Task: estimate the HSE06 hybrid DFT result for a defect pair of O replacing N and S replacing N (O$_{N}$–S$_{N}$) in zinc-blende BN (charge +1, spin 1/2, about Cs symmetry, nucleus: B with 3 N at 1.53 to 1.54 Å and 1 S at 1.78 Å, 2.66 Å from the atom with the most spin) (remark: this charge is never the stable one; in a test radical the isotropic part was over 25% off the all-electron value).
Answer: smallest-magnitude ¹¹B A-tensor principal component 23.3 MHz, boron-11 HFC principal value (second largest in magnitude) 24.1 MHz, boron-11 HFC principal value (largest in magnitude) 31.4 MHz and core-polarization contribution to the ¹¹B isotropic hyperfine coupling constant -1.99 MHz

Q: What does r2SCAN ΔSCF on HSE06 geometries give for an O atom (bonded to 2 Si at 1.60 to 1.67 Å with an angle of 156°; 3.5 Å from the defect's centre; 0.4 Å into the amorphous SiO2 from the interface) at a Si dangling bond (backed by three Si) (charge -1; 0.5 Å into the Si from the interface) in a stack of SiO$_2$-covered Si(001) (remark: atoms' shifts narrowly missed their lab check; one small model of the interface)?
A: The O 1s chemical shift from the average binding energy in the bulk-like region of the amorphous SiO$_2$ in the absence of the defect is -1.61 eV.

Q: What does r2SCAN+rVV10 give for a bilayer of GaSe-type GaInS2 (S-In-Ga-S from the bottom) on SnSe2 in AbC AbbA stacking (atomic planes listed from the bottom, A/B/C for anions, layers strained to share one in-plane unit cell) (remark: not checked against measurements)?
A: The van der Waals gap (distance between facing atomic planes) is 3.117 Å, the change in electrostatic potential from the bottom vacuum to the top vacuum is 325.5 mV, the interlayer C-mode frequency (rigid-layer approximation) is 14.6 cm-1, the layer-breathing mode (LBM) frequency for rigid layers is 26.5 cm-1 and the interlayer charge transfer (electrons moved from the lower to the upper layer) is 0.42 ×10¹² cm⁻².

Task: estimate the r2SCAN meta-GGA result for the Mn_Co + N_i defect complex in Co (No. 225) (supercell of 108 sites, pair distance 3.96 Å, 1 shared host neighbour, N with 6 neighbouring Co) (remark: not checked against measurements; r2SCAN overstates cobalt's moment).
Answer: pair binding energy (positive when binding is favorable) -0.006 eV

Q: What does LC-ωPBE-D3(BJ)/SMD//B3LYP-D4 give for the reaction of HCl with Ga(OH)F(H$_2$O)–NHGa(OH)$_2$(H$_2$O) (model compound for GaN) that cleaves the Ga–N linkage in aqueous solution (microsolvated by 3 additional H2O, c(preassociated etchant) = 1 mol/L, entering ligand first adds to the metal center) (remark: this method missed its lab check; the change with temperature is unreliable; the metal has fewer neighbors than in many solids, so may react far more easily than its film; the metal may hold too few waters; ωB97M-V's barriers on metals are below measured ones; forms with a further bridge, which can be much lower, were left out)?
A: The log10(k$_{Eyring}$/s⁻¹) per bond at 80 °C with 1 mol/L pre-associated etchant is 3.7.

Task: estimate the r2SCAN ΔSCF on r2SCAN+rVV10 geometries result for a surface N atom (bonded to 3 Si; 2.0 Å below the adsorbate-free surface's top heavy atom) beside reacted GaMe3 (split into CH3Ga (on N) and 2 × CH3 (on Si)) on bare β-Si3N4(10-10) (coverage 0.76 per nm²) (remark: its lab check passed, but had no case like this; other products may be lower).
Answer: N 1s core-level binding energy (CLBE, from the surface's pre-adsorption vacuum level, aligned to one measured peak) 403.38 eV, N 1s core-level shift with respect to the substrate line -0.13 eV, N 1s initial-state shift vs. the substrate line -0.10 eV and N 1s final-state shift vs. the substrate line -0.03 eV

Task: estimate the r2SCAN + transition-state theory with a kT/h prefactor result for an Al3≡N• dangling bond near the Al$_2$O$_3$/Al$_{0.25}$Ga$_{0.75}$N(0001) interface (1.1 Å into the Al0.25Ga0.75N from interface 2, the N face, (000-1), of Al0.25Ga0.75N against Al2O3, total charge 0, reaction: N-H + H′2 → N-H′ + HH′) (remark: one path at one site in one model; not checked against measurements).
Answer: lg(k$_f$/s⁻¹), ZPE-corrected, at 125 °C -10.7, lg(k$_f$/s⁻¹), ZPE-corrected, at 400 °C -0.8, log10 of the backward rate constant in s⁻¹, including ZPE correction, at 125 °C -10.7 and log10 of the backward rate constant in s⁻¹, including ZPE correction, at 400 °C -0.8

Task: estimate the ωB97X-D3(BJ) result for the transition state for gas-phase ligand exchange between SiF$_2$(CH$_2$CH$_3$)$_2$ and Zn(C$_2$H$_5$)$_2$ to give SiF(CH$_2$CH$_3$)$_3$ and Zn(C$_2$H$_5$)F (singlet PES).
Answer: bond-breaking Si···F distance 1.72 Å, Si-F Mayer bond order (breaking bond) 0.81, bond-breaking Zn···C distance 2.02 Å, Zn-C Mayer bond order (breaking bond) 0.72, d(Si–C) of the forming bond 2.41 Å and Si–C Mayer bond order (forming bond) 0.37

Q: What does DD-PBE0 on HSE06 geometries give for a defect pair of Be on a lattice site and N on a lattice site (Be$_{C}$–N$_{C}$) in cubic diamond (C) (charge +1, spin 1, about C3v symmetry, nucleus: N with 3 C at 1.51 Å and 1 Be at 1.59 Å, part of the defect, 2.75 Å from the atom with the most spin)?
A: The isotropic ¹⁴N hfcc is -1.30 MHz, the ¹⁴N anisotropic hyperfine constant b (A∥ = a + 2b) is -0.11 MHz, the e²Qq/h (¹⁴N) is -4.92 MHz and the spin density integrated over the atom's Voronoi cell is 0.008 electrons.

Task: estimate the CCSD(T)//ωB97X-D3(BJ) result for gaseous FeF(CO)3 (name: tricarbonylfluoroiron) (remark: not checked against measurements; a ground state's spin is unsure).
Answer: vertical ionization energy 8.03 eV, vertical electron affinity 1.71 eV and EA_adiab 2.54 eV

Q: What does TASK on r2SCAN+rVV10 geometries give for (0001)-oriented wurtzite Al$_{0.67}$Sc$_{0.33}$N between shorted (110)-oriented molybdenum electrodes (8 cation planes thick, ordered alloy with zigzag chains of the rarer cation, bcc Mo strained to fit the film, single domain, with Ti in place of the metal of the electrode's first plane at its top interface, polarized away from the top interface) (remark: not checked against measurements)?
A: The n-type barrier-height shift at the top interface compared with the unmodified one is -0.71 eV.

Task: estimate the harmonic transition-state theory on RPBE//rev-vdW-DF2 result for the reaction RuCp2* → Ru(Cp)* + (Cp)* on Ru(10-15) precovered with 8.9 CO per nm² (A = 1.69 nm²) (remark: the saddle has no imaginary mode on a rigid slab; any barrier to entering the layer is left out; may be too fast, as any rise to the separated fragments isn't counted).
Answer: log10 of the probability of reaction per impinging gas molecule at 300 °C, provided the layer does not block it -40.7

Q: What does r2SCAN+rVV10 give for CF$_2$ on AlN(10$\bar{1}$0) (F on every top Al, H on every top N, one each) (molecularly adsorbed at 1.08 per nm²) (remark: at best metastable, as a reacted form is lower in r2SCAN+rVV10)?
A: The deformation energy of the substrate is 0.02 eV, the deformation energy of the adsorbate is 0.01 eV, the adsorbate-surface interaction energy E$_{int}$ at the adsorbed geometry is -0.46 eV, the non-local van der Waals contribution to the adsorption energy is -0.14 eV, the change in zero-point energy upon adsorption is 0.03 eV and the highest harmonic vibrational frequency of the adsorbate is 1253 cm-1.

Task: estimate the ωB97M-V/SMD//B3LYP-D4 result for aqueous-phase hydrolytic cleavage of the Si–F bond of Si(OH)$_3$-F with H$_3$O⁺ as the acid (1 extra explicit H2O, 1 M etchant, associative mechanism) (remark: this method missed its lab check; the change with temperature is unreliable; with so few waters the barrier may be far off).
Answer: Δ‡G at 80 °C (greatest increase from the reactants or any preceding local minimum) 119.3 kJ mol⁻¹, log10 of the reaction rate per bond in 1/s from the Eyring equation at 80 °C with 1 M etchant -4.8, Δ‡G at 160 °C (greatest increase from the reactants or any preceding local minimum) 131.5 kJ mol⁻¹ and log10 of the reaction rate per bond in 1/s from the Eyring equation at 160 °C with 1 M etchant -2.9

Q: What does r2SCAN+rVV10 give for monoclinic (P21/c) HfO2 with Er on 6.25% of the cation sites and compensating vacancies on 1.56% of the O sites (clamped to the polar phase's (001) plane at -2% biaxial strain, in its own lowest orientation, one quasi-random Hf30Er2O63 cell) (remark: not checked against measurements)?
A: The ΔE relative to the polar Pca2_1 film is -19.2 meV per formula unit.

Task: estimate the r2SCAN meta-GGA result for a defect pair of an O vacancy defect and the H interstitial (Vac$_{O}$–H$_{i}$) in hafnon (HfO$_4$Si) (in the q = -3 charge state) (remark: such values missed their lab check, which had only other elements; the frozen core may make Hf's shifts 10 to 20% too large).
Answer: initial-state shift in Hf 4f core-electron binding energy (ΔCEBE) from its perfect-crystal value, for a single atom 1.6 Å from the defect center -3.20 eV and initial-state shift in Hf 4f core-electron binding energy (ΔCEBE) from its perfect-crystal value, for a single atom 2.1 Å from the defect center -1.97 eV

Task: estimate the HSE06 on r2SCAN geometries result for an O atom (bonded to 2 Ga and 1 Zn; to 3 Ga and 1 Zn without the defect; 2.79 Å from the defect) at an O vacancy with one H 3.9 Å away (charge -1; as H on metal; the missing O was bonded to 1 In and 2 Ga; the metals nearest to the vacant site are In at 1.4 Å, Ga at 1.7 Å, Zn at 2.2 Å, Ga at 2.8 Å and Zn at 3.6 Å) in In-Ga-Zn oxide (amorphous, 1:2:1 metal atomic ratio) (remark: such values missed their lab check; a learned potential made the glass; metals trap two of the electrons, and in HSE06 such forms are almost never as stable as charge +1).
Answer: nuclear quadrupole coupling constant C_Q of ¹⁷O 4.72 MHz

Q: What does r2SCAN on HSE06 geometries give for Os on Ti's site in tetragonal SrTiO3 (I4/mcm) (charge +2, spin 1, about C1 symmetry, nucleus: Os with 6 O at 1.87 to 1.96 Å, part of the defect and with the most spin) (remark: some of the distortion may be the host's own)?
A: The spin density integrated over the atom's Voronoi cell is 1.164 electrons.

Task: estimate the HSE06 on r2SCAN geometries result for a Ga atom (bonded to 4 O; 3.24 Å from the defect) at an O vacancy holding two H (charge +2; as one H on metal and a hydroxyl; the missing O was bonded to 3 Ga and 1 Zn; nearest metals Ga at 1.8 Å, Ga at 2.0 Å, Ga at 2.4 Å, Zn at 2.7 Å and Ga at 3.5 Å) in In-Ga-Zn oxide (amorphous, 1:4:1 metal atomic ratio) (remark: such values missed their lab check; a learned potential made the glass).
Answer: ⁷¹Ga quadrupolar coupling constant C_Q 9.4 MHz

Q: What does RPBE on rescaled r2SCAN geometries give for the C interstitial (C$_{i}$) in O$_2$Ru (No. 136) (most stable configuration, C chemical potential from CH$_4$ (reactant) and H$_2$ (product)) (remark: not checked against measurements; run without spin, though r2SCAN would give the crystal moments)?
A: The dissolution energy neglecting zero-point vibrations is 4.13 eV and the ΔE$_{sol}$ (with r2SCAN ZPE correction) is 3.65 eV.

Q: What does r2SCAN meta-GGA give for vacancy-assisted Os migration in NV (No. 187) (occupying the N lattice site, associated with a missing N atom) (remark: not checked against measurements; the host rearranges differently round the pair and the lone vacancy)?
A: The solute–vacancy binding energy (positive = attractive) is 1.96 eV.

Task: estimate the HSE06 ΔSCF on r2SCAN geometries result for Te on Si's site next to Te on Si's site in diamond cubic Si (Fd-3m) (charge 0, atom: Te with 3 Si at 2.57 to 2.58 Å, part of the defect) (remark: such values missed their lab check, which had only other elements; one k-point can split like atoms by about 0.3 eV; less sure, as charge may have moved towards the hole).
Answer: ΔE$_B$(Te 3d) relative to Te_Si (q = +2) -1.54 eV

Q: What does r2SCAN + T-matrix and Boltzmann transport give for the Fe interstitial (Fe$_{i}$) in InN (charge state +2, 4 unpaired electrons, free-carrier scattering neglected, directionally averaged) (remark: this method missed its lab check on dopants that give free carriers; the defect's scattering is probably a little low; leaves out scattering by the defect's spin or reorientation)?
A: The 300 K lattice thermal conductivity at a defect density of 1E17 cm-3 is 117 W/m-K, the lattice thermal conductivity at room temperature for a defect concentration of 1 × 10¹⁸ cm⁻³ is 115 W/m-K, the 300 K lattice thermal conductivity at a defect density of 1E19 cm-3 is 95.4 W/m-K, the lattice thermal conductivity at room temperature for a defect concentration of 1 × 10²⁰ cm⁻³ is 52.1 W/m-K and the 300 K lattice thermal conductivity at a defect density of 1E21 cm-3 is 21.3 W/m-K.

Q: What does harmonic transition-state theory on RPBE//rev-vdW-DF2 give for TaF$_5$* → TaF$_4$* + F* on Si-terminated TaSi$_2$(10$\bar{1}$2) with 15.7 Si/nm² preadsorbed (A = 1.53 nm²) (remark: the surface itself rearranges; the layer rearranges into a lower form than its reference; the layer has a lower arrangement that the search missed; the layer is metastable)?
A: The log10(k$_{rev}$/s⁻¹) at 300 °C, per site at unit coverages is 9.5.